First-principles data

We ran r2SCAN+D3(BJ) on HgSrO2 (R-3m, #166) and found that its electron band mass is 0.59 m0.
We ran DFT-PBEsol on SrCaSeS3 (Aem2, #39) (remark: doubtful) and found that its static εr is 11.3.
When a neutral O vacancy defect (site 3 of 3) in Ruddlesden–Popper K2SrTa2O7 (24-atom cell, from the pure elements) is calculated with LAK (remark: doubtful: it includes the strain energy of another functional's geometry), the defect formation energy is 6.79 eV.
We ran r2SCAN+D3(BJ) on a neutral Ta vacancy defect (site 3 of 4) in Ta15Ru (Pm-3m, #221) (32-atom cell, Ru-rich) and found that its defect formation energy is 3.49 eV.
We ran DFT-r2SCAN on Zr2PbC (P63/mmc) and found that its mean density of states in a window of roughly ±0.4 eV centred on EF is 0.409 states/eV per atom.
When a neutral In-on-Ag antisite in ScAg2In (Fm-3m) (64-atom cell) is calculated with WC (remark: doubtful), the mean density of states in a window of roughly ±0.4 eV centred on EF is 0.421 states/eV per atom.
When Sc substituting for Ba (site 2 of 2) in BaTiO3 (C2221) (1 in 6) is calculated with r2SCAN+D3(BJ)-ATM, the substitution energy is 1.07 eV.
When Hf4GeC2Bi (P-6m2, #187) is calculated with r2SCAN+SOC, the mean density of states in a window of roughly ±0.2 eV centred on EF is 0.418 states/eV per atom.
We ran HISS on the (001) face of Sc6MnGa5 (Immm, #71) (13.9 Å film) and found that its computed band gap Eg is 0.00 eV.
We ran DFT-HSE06 on a neutral Ti-on-Ru antisite defect in TiRuO3 (R-3, #148) (40-atom cell) and found that its computed largest gap near EF is 1.701 eV and its computed electronic gap between occupied and empty levels is 0.000 eV.
We ran DFT-r2SCAN on the (100) face of TaP (I4_1md, #109) (6.6 Å film) and found that its average nearest-neighbour interatomic distance is 2.450 angstrom, its film thickness (nucleus to nucleus) is 5.299 angstrom and its minimum interatomic distance is 2.381 angstrom.
We ran r2SCAN+rVV10 on a neutral Ni vacancy defect (13-fold site) in Ni6BSi2 (P31m, #157) (27-atom cell) and found that its mean density of states in a window of roughly ±0.4 eV centred on EF is 0.451 states/eV per atom.